Calculated properties

With hybrid DFT (HSE06), we obtain for CrCu3 in Pm-3m (remark: not the ground state) a single-crystal elastic constant C44 of 63.31 GPa, a maximum local spin moment of 3.970 μ_B, a ν (Hill average) of 0.337, a longitudinal sound speed in the polycrystalline material of 4.582 km/s, a transverse wave speed c_T in a polycrystalline solid of 2.273 km/s and a θ_D from elastic constants of 321.0 K.
Calculations on HgZn3STe3 in R3m with DFT (PBEsol) yield a single-crystal elastic constant C44 of 18.41 GPa, a ν (Hill average) of 0.325, a longitudinal sound speed in the polycrystalline material of 3.533 km/s, a transverse wave speed c_T in a polycrystalline solid of 1.798 km/s and a θ_D from elastic constants of 199.5 K.
With DFT (PBEsol), we obtain for L12 ZrPt3 in Pm-3m a single-crystal elastic constant C44 of 139.9 GPa, a ν (Hill average) of 0.295, a longitudinal sound speed in the polycrystalline material of 4.840 km/s, a transverse wave speed c_T in a polycrystalline solid of 2.612 km/s and a θ_D from elastic constants of 345.1 K.
Calculations on MgTiIrIn in F-43m with DFT (PBEsol) yield a single-crystal elastic constant C44 of 80.34 GPa and a ν (Hill average) of 0.366.